Calculated properties

Within PBEsol, the (100) surface of MnFeAl (P4/nmm) (7.0 Å film) is found to have a mean density of states in a window of roughly ±0.2 eV centred on EF of 0.848 states/eV per atom, a spin polarisation in the vicinity of the Fermi level of 2.03 % and a largest atomic spin magnetic moment of 3.179 Bohr magnetons.
Within PBEsol, the Ni2AgCuAl6 (11-20) surface (P3m1) (8.2 Å film) is found to have a workfunction of 4.62 eV.